| formula | symmetry | system | method | substitution energy E$_{sub}$ [eV] |
|---|---|---|---|---|
| monoclinic BaSrPd$_4$As$_4$ (barium strontium palladium arsenide) | C2/m | Si substitutional on As (site 1 of 2), 1-in-12 replacement | SevenNet-0 (machine-learned potential) | -0.15 |
| β-BaZrP$_2$O$_8$ | - | Si substitutional on P, 1-in-6 replacement | PBEsol | 1.54 |